DFT results

At the PBEsol level, Ca$_{2}$YLuCo$_{4}$Ge$_{4}$ (space group #12) shows a volume of 17.8 Å^3/atom.
According to PET-OMat-S (machine-learned potential), Sr$_{2}$CaZr$_{3}$N$_{6}$ (space group #12) has a volume of 14.3 Å^3/atom.
At the MACE-MPA-0 (machine-learned potential) level, CrMo$_{3}$Ru$_{2}$ (space group #166) (-2.4% equibiaxial strain in (11-20)) shows a volume of 14.2 Å^3/atom.
According to r²SCAN, Mn4TlAl (space group Cmmm) has a volume of 12.9 Å^3/atom.
At the PBEsol level, LaTaGe (space group #129) shows a volume of 22.6 Å^3/atom.
At the MACE-MPA-0 (machine-learned potential) level, MoNi$_{2}$ (space group #191) shows a volume of 12.3 Å^3/atom.
At the SevenNet-0 (machine-learned potential) level, BaPdSe (space group #63) shows a volume of 26.8 Å^3/atom.
At the MS-PBEl level, YTlSSe (space group #187) shows a volume of 28.2 Å^3/atom.
At the r²SCAN level, Au$_{6}$MgAl (space group #225) shows a volume of 17.0 Å^3/atom.
According to LDA, MgZnRb2F6 (space group Fm-3m) has a volume of 12.8 Å^3/atom.
At the rSCAN level, In$_{2}$Sb (space group #194) shows a volume of 27.3 Å^3/atom.
According to r²SCAN, ZnCdOS (space group Cc) has a volume of 17.5 Å^3/atom.